[r2SCAN on HSE06 geometries] GaN (gallium nitride), Ca at the Ga position next to interstitial F (Ca_Ga–F_i), charge -1, spin 1/2, about C1 symmetry, nucleus: Ga with 4 N at 1.95 to 2.04 Å and 1 F at 2.00 Å, 2.04 Å from the atom with the most spin (remark: the isotropic part lacks core polarization; in a test radical the isotropic part was over 25% off the all-electron value): A_iso(⁶⁹Ga) = -55.1 MHz, ⁶⁹Ga anisotropic hyperfine parameter b (A∥ = a + 2b) = -1.71 MHz
[r2SCAN on HSE06 geometries] GaAs (gallium arsenide), Se at the As position next to interstitial H (Se_As–H_i), charge +1, spin 1/2, about C3v symmetry, nucleus: Ga with 4 As at 2.44 to 2.45 Å, 5.86 Å from the atom with the most spin, mean of 3 alike (remark: this charge is never the stable one; the isotropic part lacks core polarization; in a test radical the isotropic part was over 25% off the all-electron value): A_iso(⁶⁹Ga) = 30.1 MHz, ⁶⁹Ga anisotropic hyperfine parameter b (A∥ = a + 2b) = 2.30 MHz
[hybrid DFT (HSE06)] β-Ga2O3, C at the O position next to Ge at the Ga position (C_O–Ge_Ga), charge 0, spin 1/2, on the Ga site with 4 O at a mean 1.84 Å and the O site with 3 Ga at a mean 1.87 Å, about C1 symmetry, nucleus: Ga with 1 C at 1.93 Å and 5 O at 1.97 to 2.20 Å, 1.93 Å from the atom with the most spin (remark: the isotropic part lacks core polarization): A_iso(⁶⁹Ga) = -192 MHz, ⁶⁹Ga anisotropic hyperfine parameter b (A∥ = a + 2b) = 4.68 MHz
[DD-PBE0 on HSE06 geometries] GaP (gallium phosphide), Hf at the Ga position (Hf_Ga), charge -1, spin 1, about C3v symmetry, nucleus: Ga with 4 P at 2.34 to 2.37 Å, 3.91 Å from the atom with the most spin, mean of 3 alike (remark: the isotropic part lacks core polarization): A_iso(⁶⁹Ga) = 134 MHz, ⁶⁹Ga anisotropic hyperfine parameter b (A∥ = a + 2b) = 1.33 MHz